crystal  space group  case  theory  remark  result
Ni3Si  Pm-3m, #221  Cr replacing Ni  PBEsol on r2SCAN geometries  not checked against measurements  dissolution energy of Cr with elemental bulk Cr and Ni as reference states 1.05 eV
CH3CH2I(ads) → CH2CH2I(ads) + H(ads) on Mo(110) at a Cl precoverage of 8.9 nm⁻²  -  1.12 nm² cell  r2SCAN+rVV10//rev-vdW-DF2  the same calculation in rev-vdW-DF2 missed its lab check on clean surfaces' barriers; the layer rearranges into a higher form than its reference, and a lower one may exist; the barrier may be too high, as the path starts above the reactants' lowest state  reverse reaction barrier with respect to separately adsorbed products 0.59 eV